Calculated properties

1. F/a-Al2O3 at 7.2 F atoms nm⁻², F atom (bonded to Mo; F-Mo 1.82 Å; one of 4 alike) of intact adsorbed MoF6, coverage 0.90 per nm²: r²SCAN on r²SCAN+rVV10 geometries (remark: one small patch, and a learned potential made the glass; the surface is metastable, as it has a lower form; at best metastable, as a reacted form is lower) Bader atomic charge q(F) in the electronic ground state -0.52 e, spread of the F 1s initial-state shifts across like atoms (highest minus lowest) 0.24 eV
2. IrO2 (P42/mnm), F migration by the interstitial mechanism, at the highest saddle for diffusion along [001], F next to 4 Ir and 5 O: DFT (r2SCAN) q_Bader(F) -0.57 e, V_Bader(F) 8.5 Å3
3. bare (100)-oriented silicon surface with asymmetric dimers in a primitive (2×2) pattern, F atom (in C4F6, which has no bond to the surface; bonded to C; F-C 1.30 Å; one of 2 alike) of reacted octafluorocyclobutane (split into C4F6 (with no bond to the surface) and 2 × F (on Si)), coverage 0.85 per nm²: r²SCAN on r²SCAN+rVV10 geometries (remark: other products may be lower) Bader atomic charge q(F) in the electronic ground state -0.65 e, spread of the F 1s initial-state shifts across like atoms (highest minus lowest) 0.10 eV
4. α-cristobalite SiO2(101) slab terminated by 2.4 Me3SiO and 2.4 OH groups per nm² of surface, F atom (bonded to Si of the surface) of reacted F2 (split into F (on Si) and CH3F (with CH3 from the slab, with no bond to the surface)), coverage 0.61 per nm²: r²SCAN on r²SCAN+rVV10 geometries (remark: one of several forms of this termination; other products may be lower) Bader atomic charge q(F) in the electronic ground state -0.86 e, QTAIM charge of F in the presence of the core hole, including the hole's charge -0.02 e, Bader electrons gained by the adsorbate upon core-hole creation (overestimates the charge transfer) 0.15
5. clean (110)-oriented NiAl surface, F atom (bonded to 2 Al of the surface; one of 2 alike) of reacted NF3 (split into N (on Al and Ni) and 3 × F (on Al)), coverage 1.08 per nm²: r²SCAN on r²SCAN+rVV10 geometries (remark: other products may be lower) Bader atomic charge q(F) in the electronic ground state -0.93 e, QTAIM charge of F in the presence of the core hole, including the hole's charge -0.15 e, Bader electrons gained by the adsorbate upon core-hole creation (overestimates the charge transfer) 0.28
6. TiN(111), with a full layer of F in the places of the next N, surface F atom (bonded to 3 Ti; level with the surface's top heavy atom; one of 12 alike): r²SCAN on r²SCAN+rVV10 geometries (remark: an idealized termination) Bader atomic charge q(F) in the electronic ground state -0.79 e, QTAIM charge of F in the presence of the core hole, including the hole's charge -0.06 e
7. amorphous HfO2 with 6.7 OH per nm², F atom (bonded to Cl, and to Hf of the surface) of intact adsorbed ClF3, coverage 0.84 per nm²: r²SCAN on r²SCAN+rVV10 geometries (remark: one small patch, and a learned potential made the glass; at best metastable, as a reacted form is lower) Bader atomic charge q(F) in the electronic ground state -0.53 e
8. Ni2Si (Pnma), F trapped at a vacancy of Si, F next to 10 Ni: DFT (r2SCAN) q_Bader(F) -0.75 e, V_Bader(F) 9.1 Å3
9. bare Pnma-NiSi(010) (shortest cell edge along b), F atom (bonded to Si of the surface) of reacted HF (split into F (on Si) and H (on Si)), coverage 0.89 per nm²: r²SCAN on r²SCAN+rVV10 geometries (remark: the thin slab distorts; the surface is metastable, as it has a lower form; other products may be lower) Bader atomic charge q(F) in the electronic ground state -0.87 e, QTAIM charge of F in the presence of the core hole, including the hole's charge -0.08 e, Bader electrons gained by the adsorbate upon core-hole creation (overestimates the charge transfer) 0.22
10. hexagonal ruthenium (P6_3/mmc), interstitial F atom at a coherent twin interface on the (10-12) plane: DFT (r2SCAN) Bader charge on F at the most stable fault site -0.72 e, d_min(F–X) at the minimum-energy site in the fault, X = any neighbouring atom 2.055 Å, net atomic charge of F from Bader analysis, far from the fault -0.70 e, distance between F and its closest neighboring atom, far from the fault 1.941 Å, relaxation volume at a bulk-like site far from the fault plane 13.2 Å3
11. clean (110) surface of molybdenum, F atom (in F5W; bonded to W, and to Mo of the surface; one of 4 alike) of the adsorbed product of the step WF6 → WF5* + F*, coverage 0.89 per nm²: r²SCAN on r²SCAN+rVV10 geometries (remark: the product may have lower forms) Bader atomic charge q(F) in the electronic ground state -0.69 e, QTAIM charge of F in the presence of the core hole, including the hole's charge -0.04 e, Bader electrons gained by the adsorbate upon core-hole creation (overestimates the charge transfer) 0.68
12. cubic cadmium telluride (F-43m), F_Te at the (111) intrinsic stacking fault, charge +1: DFT (r2SCAN) Bader charge of F at the site nearest the fault plane -0.79 e, nearest-neighbour distance of F at the site closest to the fault plane 2.21 Å, net atomic charge of F from Bader analysis, far from the fault -0.79 e, distance between F and its closest neighboring atom, far from the fault 2.21 Å
13. clean (100)-oriented MgO surface, F atom (bonded to Mg of the surface; accepting an H bond from O) of reacted HF (split into F (on Mg) and H (on O)), coverage 0.71 per nm²: r²SCAN on r²SCAN+rVV10 geometries (remark: other products may be lower) Bader atomic charge q(F) in the electronic ground state -0.84 e, QTAIM charge of F in the presence of the core hole, including the hole's charge -0.01 e, Bader electrons gained by the adsorbate upon core-hole creation (overestimates the charge transfer) 0.16
14. α-gallium nitride, nearest-neighbor S_N–F_i pair, charge 0, atom: F with 3 Ga at 1.98 to 2.07 Å, 1 S at 2.34 Å and 5 N at 2.35 to 2.45 Å, part of the defect: DFT (r2SCAN) ground-state q_Bader(F) -0.84 e
15. clean (111) surface of rhodium, F atom (bonded to C; one of 3 alike) of intact adsorbed CF3COOH, coverage 1.01 per nm²: r²SCAN on r²SCAN+rVV10 geometries Bader atomic charge q(F) in the electronic ground state -0.68 e, QTAIM charge of F in the presence of the core hole, including the hole's charge 0.04 e, Bader electrons gained by the adsorbate upon core-hole creation (overestimates the charge transfer) 0.42, spread of the F 1s initial-state shifts across like atoms (highest minus lowest) 0.12 eV
16. a-Si3N4 surface at coverages of 4.3 nm⁻² for NH2 and 4.3 nm⁻² for NH, F atom (in C4F5; bonded to C; F-C 1.37 Å; one of 3 alike) of reacted hexafluorobutadiene (split into C4F5 (on N) and F (on Si)), coverage 0.86 per nm²: r²SCAN on r²SCAN+rVV10 geometries (remark: one small patch, and a learned potential made the glass; the surface is metastable, as it has a lower form; other products may be lower; less sure, as electrons probably drifted into a level that the hole pulls down) QTAIM charge of F in the presence of the core hole, including the hole's charge 0.05 e, Bader electrons gained by the adsorbate upon core-hole creation (overestimates the charge transfer) 0.19
17. cubic trinickel aluminide (Pm-3m), diffusion of interstitial fluorine, at the highest saddle for diffusion in three dimensions, F next to 2 Al and 4 Ni: DFT (r2SCAN) (remark: run without spin, though r2SCAN would give the crystal moments) q_Bader(F) -0.94 e, V_Bader(F) 8.0 Å3
18. clean CoSi2(111) with the surface stacking sequence Si/Co/Si, F atom (bonded to Si of the surface) of reacted BF3 (split into BF2 (on Co) and F (on Si)), coverage 0.91 per nm²: r²SCAN on r²SCAN+rVV10 geometries (remark: other products may be lower) Bader atomic charge q(F) in the electronic ground state -0.85 e, QTAIM charge of F in the presence of the core hole, including the hole's charge -0.08 e, Bader electrons gained by the adsorbate upon core-hole creation (overestimates the charge transfer) 0.25
19. bare Ir(111), F atom (bonded to Mo; F-Mo 1.86 Å) of intact adsorbed MoF6, coverage 0.98 per nm²: r²SCAN on r²SCAN+rVV10 geometries (remark: partly dissociated, with a bond stretched by over 18%; a charge-transfer final state, so the main line may lie higher) QTAIM charge of F in the presence of the core hole, including the hole's charge 0.03 e, Bader electrons gained by the adsorbate upon core-hole creation (overestimates the charge transfer) 0.86
20. cubic trinickel silicide (Pm-3m), fluorine trapped by the nickel vacancy, F next to 1 Si and 2 Ni: DFT (r2SCAN) q_Bader(F) -0.87 e, V_Bader(F) 8.8 Å3